Within HSE06 (relaxed in HSE06), interstitial O2 in a-InGaZnO with In:Ga:Zn = 4:2:3 (site next to a void, relaxing at q = 0 to triplet O2 with one O–In bond of 2.59 Å and no metal bond on the other O) (remark: a learned potential made the glass; not checked against measurements, and a related check on crystals missed; one site in one model; includes a lasting rearrangement of the glass) is found to have a charge-state transition level (0/-) under the CBM of 0.89 eV and a charge-state transition level (-/2-) under the CBM of 0.41 eV.
A Hf atom (in Cl2Hf; bonded to 2 Cl, and to 3 O of the surface) of the adsorbed product of the step HfCl3* → HfCl2* + Cl* (earlier: HfCl4 dissociates at its bond to Cl) on bare m-ZrO2(-111) surface (adsorbed at a surface density of 0.75 × 10¹⁴ per cm²) was studied in r2SCAN ΔSCF on r2SCAN+rVV10 geometries (remark: its lab check passed, but had no case like this; its calibration, in a metal, may not carry over; the product may have lower forms; less sure for a transition metal in a compound), where its hafnium 4f7/2 ionisation energy referred to the adsorbate-free surface's vacuum level after calibration against a single measured line equals 21.92 eV.
the electron-induced loss of a singly charged fluorine cation from gas-phase PF2Cl leaving neutral PFCl and 2 free electrons was studied in r2SCAN-D4//ωB97X-D3(BJ) (remark: not checked against measurements), where its thermodynamic threshold energy at 0 K equals 22.73 eV.
Within HSEsol, a silicon–germanium divacancy (V_Si–V_Ge) in zinc-blende Si0.5Ge0.5 (chemically ordered alloy, most stable configuration at every charge state) (remark: the spin is unsure; not checked against measurements) is found to have a defect relaxation volume in charge state -2 at EF = E_VBM of -30.1 Å³, a trace of the relaxation volume tensor for q = -2, EF at the CBM of -24.7 Å³, a sensitivity of the defect formation energy to biaxial tensile strain in the (001) plane, charge state -2, electron chemical potential at the VBM of 212 meV/%, a dE_f/dε for uniaxial stress ∥ [110] (ε > 0 in tension, q = -2, EF = E_VBM, min. over orientations) of 76 meV/% and an upper limit over orientations of the formation energy vs. tensile strain slope, uniaxial stress along [110], charge -2, Fermi energy at the valence band edge of 127 meV/%.
Within GGA-PBEsol, RbBi2 [Fd-3m] (r²SCAN geometry) (remark: without dispersion, so weakly bound layers or chains may lie too far apart) is found to have a ⟨vF⟩ of 11.1 ×10⁵ m/s.
Within r2SCAN+rVV10//rev-vdW-DF2, CF2 on the (111) surface of iridium (remark: the same calculation in rev-vdW-DF2 missed its lab check) is found to have a formation energy relative to HF(g), CH4(g) and H2(g) of 1.84 eV.
A Zn atom (neighbours O at 1.94, 1.95, 2.02 and 2.05 Å; H at 1.85 Å; nearest metal Zn at 2.75 Å; 1.85 Å from the defect) at interstitial H (charge 0; as H on metal; nearest metals Zn at 1.8 Å, Zn at 1.9 Å, Zn at 2.4 Å, In at 2.6 Å and In at 2.9 Å) in amorphous indium zinc oxide with an atomic In:Zn ratio of 2:1 was studied in HSE06 on r2SCAN geometries (remark: a learned potential made the glass; the structure isn't a minimum in HSE06; this form is never the stable one in HSE06), where its site-projected s spin magnetisation (PAW sphere) equals -0.012 electrons, its p contribution to the atom's net spin in its projector augmented-wave (PAW) sphere equals -0.003 electrons and its d contribution to the atomic spin moment inside the PAW sphere equals 0.046 electrons.
One He atom in Ga2O3 with an amorphous structure (passing through a ring of 4 Ga and 4 O at one periodic cell's bottleneck, centred 1.59 Å from the nearest atom of the undisturbed structure, closest contact 2.06 Å between He of the gas and O of the glass) was studied in rev-vdW-DF2 on r2SCAN+rVV10 geometries (remark: not checked against measurements; a learned potential made the glass), where its permeation activation energy EP (maximum along the most favorable pathway through the glass, measured from the free gas) equals 1.39 eV and its migration energy Em (deepest site to the peak of the lowest-barrier path across the glass) equals 1.26 eV.
The reaction N-H* + Mo(NtBu)2(NMe2)2 → N-Mo(NtBu)2(NMe2)* + HNMe2 (Mo(NtBu)2(NMe2)2 = bis(tert-butylimido)bis(dimethylamido)molybdenum) at a full inhibitor layer of butanal (bound by butanal → C4H8O*; 0.9 per nm²) on amorphous Si3N4 film surface with NH2 and NH site densities of 4.3 and 4.3 nm⁻², respectively (supercell area 1.16 nm², p_gas = 10 Pa) was studied in transition-state theory on r2SCAN+rVV10 (remark: not checked against measurements; its edge-sharing tetrahedra may be unusually reactive; one patch of a glass that a learned potential made; the slab has a lower form; with estimated vibrations), where its log10 of the rate constant of the reverse reaction in s⁻¹ at 250 °C equals 8.3 and its log10 γ (γ = reaction probability per collision) at 250 °C equals -4.9.
the gas-phase reaction [InMe2(vinyl)]2 → 2 InMe2(vinyl) was studied in PBE0-D3(BJ) (remark: not checked against measurements), where its dissociation enthalpy at 298 K equals 82.3 kJ/mol and its ΔS of reaction at T = 298 K and p = 1 bar equals 201 J/(mol K).
A Zn atom (bonded to 4 O at 1.95 to 2.09 Å; 6.3 Å into the amorphous InGaZnO4 from the interface) in a stack of a-SiO2 on a-InGaZnO4 was studied in HSE06 ΔSCF (remark: atoms' shifts narrowly missed their lab check; one small model of the interface), where its Zn 2p core-level shift with respect to the mean binding energy in the a-InGaZnO4 interior equals 0.21 eV.
Within PBEsol + Landauer transport, the Σ57 (558)[1-10] symmetric tilt grain boundary in bcc Mo (remark: the same calculation in r2SCAN missed its lab check) is found to have an AR of 0.672 fΩ m², an average reflection probability R of 45.5 % and a G/A (Landauer) of 0.6768 ×10¹⁵ S/m².
ZrNbP [Pnma] (r2SCAN-optimized geometry with lattice parameters b < a < c) was studied in PBEsol + Boltzmann transport with a constant mean free path (remark: the same calculation in r2SCAN missed its lab check), where its ordinary low-field Hall coefficient RH for B ∥ a at 295 K (negative for electrons) equals -2.52 ×10⁻¹⁰ m³/C, its initial slope dρ_H/dB of the ordinary Hall resistivity for B ∥ b at 295 K (negative if electron-like) equals -3.24 ×10⁻¹⁰ m³/C, its normal Hall coefficient at 295 K in a weak magnetic field parallel to c (negative for n-type conduction) equals -6.56 ×10⁻¹⁰ m³/C and its ordinary Hall effect (OHE) coefficient averaged over orientations at 295 K (weak field, negative for electrons) equals -4.11 ×10⁻¹⁰ m³/C.
Within PBEsol on HSE06 geometries, the S-B pair (S_Si–B_Si) in Si (charge 0, spin 1/2, about C3v symmetry, nucleus: Si with 4 Si at 2.36 Å, 9.33 Å from the atom with the most spin, mean of 3 alike) (remark: probably depends on the cell's size; rough, as it's sensitive to the k-mesh; the isotropic part lacks core polarization) is found to have a ²⁹Si a_iso of -18.5 MHz and an anisotropic ²⁹Si hyperfine constant b (A∥ = a + 2b) of -0.09 MHz.
gaseous isoprene (name: 2-methyl-1,3-butadiene) was studied in binary-encounter-Bethe (BEB) theory on Hartree-Fock orbitals with an ωB97M-V threshold (remark: not checked against measurements), where its total cross section for ionization by electron impact at 10 eV equals 0.247 Å², its total cross section for ionization by electron impact at 12 eV equals 0.695 Å², its total cross section for ionization by electron impact at 15 eV equals 1.70 Å², its total cross section for ionization by electron impact at 20 eV equals 4.19 Å², its total cross section for ionization by electron impact at 30 eV equals 8.07 Å² and its total cross section for ionization by electron impact at 50 eV equals 11.4 Å².
Within HSE, P42/nmc-phase Hf0.5Zr0.5O2 whose cation sites are 12.5% V and whose anion sites are 6.25% N (zero stress, one Hf14Zr14V4O60N4 special quasirandom structure (SQS)) (remark: the same calculation in r2SCAN+rVV10 missed its lab check; the tetragonal cell is distorted, and is tetragonal only on average) is found to have a mean strain-clamped static permittivity, electronic plus ionic of 36.4, a smallest eigenvalue of the static εr tensor at zero strain change of 20.5, an intermediate principal static dielectric constant at constant strain of 40.1 and a highest principal static k value at fixed strain of 48.7.